{"formula": "rocksalt yttrium monoarsenide", "xc": "PBEsol", "lattice constant a [Å]": 5.751, "density [g/cm³]": 5.722, "mean distance to the nearest neighbour [Å]": 2.875, "measured": "a = 5.796 Å (NaCl structure), density = 5.59 g/cm³ (cubic)"}